crystal, space group, functional, modulus of rigidity (G) [GPa], elastic modulus [GPa], Poisson ratio (ν), mass per unit volume [g/cm^3], bulk modulus B [GPa], elastic anisotropy (universal index)
Sn₂AgPdBa, "P4/nmm, No. 129", r2SCAN meta-GGA, 24.9, 66.4, 0.33, 7.67, 65.6, 0.43
AuCoO₂, "P6₃/mmc, No. 194", r²SCAN+U, 76.9, 206, 0.34, 10.9, 209, 1.8
Ca3AuAl3Ge2, P-62m, r2SCAN meta-GGA, 57.3, 135, 0.18, 4.86, 69.2, 0.12
FeCu₅O₈, "F4̄3m, No. 216", r²SCAN+U, 63.4, 171, 0.35, 5.93, 190, 0.27